First-principles data

Calculations on Y2ScInN4 [P4/mmm, #123] (-1.5% (001) biaxial strain) with MACE-MPA-0 (machine-learned potential) yield a total energy per atom referenced to zero strain of 7.167 meV atom⁻¹ and a mean biaxial stress (tension positive) of -5.908 GPa.

With LDA, we obtain for CrC [Fm-3m, #225] ((110)-plane biaxial strain: +1.6%, cell clamped out of plane) (remark: doubtful) a total energy per atom referenced to zero strain of 10.23 meV atom⁻¹ and a mean biaxial stress (tension positive) of 12.70 GPa.

With vdW-DF2, we obtain for SnBi4S7 [P-3m1] (-1.2% uniaxial strain along [11-20]) a total energy per atom referenced to zero strain of 0.859 meV atom⁻¹ and a uniaxial tensile stress (negative in compression) of -0.771 GPa.

With PET-OMAD-S (machine-learned potential), we obtain for Cu2HgSiSe4 [I-42m, #121] ((001)-plane biaxial strain: -4.5%, cell clamped out of plane) a total energy per atom referenced to zero strain of 46.75 meV atom⁻¹ and a mean biaxial stress (tension positive) of -8.450 GPa.

Calculations on Cd2Hg2ZnSe5 [Cm, #8] (+1.5% (001) biaxial strain) with Stillinger-Weber (force field) yield a total energy per atom referenced to zero strain of 3.412 meV atom⁻¹ and a mean biaxial stress (tension positive) of 1.346 GPa.

With LDA, we obtain for Te2Se [R3m, #160] (-3% (0001) biaxial strain) a total energy per atom referenced to zero strain of 12.82 meV atom⁻¹ and a mean biaxial stress (tension positive) of -2.462 GPa.

With r2SCAN+D3(BJ)-ATM+SOC, we obtain for beta-AuSe (ε = +1.5% along [001], all other strain components zero) a total energy per atom referenced to zero strain of 0.835 meV atom⁻¹ and a uniaxial tensile stress (negative in compression) of 0.733 GPa.

Calculations on Ru2Co2Ni [P2/m, #10] (-3% (001) biaxial strain) with HSE06 (remark: doubtful) yield a total energy per atom referenced to zero strain of 33.28 meV atom⁻¹ and a mean biaxial stress (tension positive) of -13.99 GPa.

With LDA, we obtain for half-Heusler TiIrAs (+0.5% (001) biaxial strain) a total energy per atom referenced to zero strain of 0.411 meV atom⁻¹ and a mean biaxial stress (tension positive) of 1.092 GPa.

With PBEsol, we obtain for Mg2In2O5 [R3m, #160] (+3% strain applied along the [0001] axis) a total energy per atom referenced to zero strain of 5.772 meV atom⁻¹ and a uniaxial tensile stress (negative in compression) of 4.784 GPa.

With PET-OMAD-S+D3(BJ) (machine-learned potential), we obtain for Sr3Al2O6 [I4/mmm] (-0.8% biaxial strain in the (001) plane) a total energy per atom referenced to zero strain of 1.686 meV atom⁻¹ and a mean biaxial stress (tension positive) of -2.766 GPa.

Calculations on PbS2 [I4/mcm, #140] (+2.4% strain applied along the [100] axis) with LDA yield a total energy per atom referenced to zero strain of 1.577 meV atom⁻¹ and a uniaxial tensile stress (negative in compression) of 0.979 GPa.

Calculations on tetragonal AgGaS2 ((001)-plane biaxial strain: -4.5%, cell clamped out of plane) with MACE-MPA-0 (machine-learned potential) yield a total energy per atom referenced to zero strain of 40.88 meV atom⁻¹ and a mean biaxial stress (tension positive) of -7.320 GPa.

With r²SCAN, we obtain for wurtz-stannite Cu2CdSiSe4 (sheared by +4.5% between the [100] and [001] axes) a total energy per atom referenced to zero strain of 3.203 meV atom⁻¹ and a shear stress component of 1.014 GPa.

Calculations on CaLaNi2Si4 [Amm2] (+3% biaxial strain in the (100) plane) with SevenNet-l3i5 (machine-learned potential) yield a total energy per atom referenced to zero strain of 14.01 meV atom⁻¹ and a mean biaxial stress (tension positive) of 4.014 GPa.

Calculations on 3R-WS2 [R3m, #160] (sheared by +3% between the [1-100] and [11-20] axes) with rev-vdW-DF2 yield a total energy per atom referenced to zero strain of 4.765 meV atom⁻¹ and a shear stress component of 2.825 GPa.